| formula | system | functional | remark | shortest Co-Cu contact [Å] | Bader partial charge on the Co solute [e] | change in grain boundary normal expansion with respect to the clean boundary [Å] | Co dopant magnetic moment [Bohr magnetons] |
|---|---|---|---|---|---|---|---|
| Co in fcc Cu (at the Σ3 (112)[1-10] STGB) | substituting for Cu, 3.19 solute atoms per nm² | r²SCAN | the solute's site lies off the boundary plane | 2.47 | 0.22 | 0.02 | 1.87 |